Hf (P63/mmc), Cu migration by the interstitial mechanism / optB86b-vdW on r2SCAN geometries (remark: the same calculation in r2SCAN missed its lab check; a lower path may be missing) / highest saddle-point energy relative to the substitutional solute 2.11 eV
Ta (Im-3m), Si migration by the interstitial mechanism / optB86b-vdW on r2SCAN geometries (remark: the same calculation in r2SCAN missed its lab check) / highest saddle-point energy relative to the substitutional solute 3.37 eV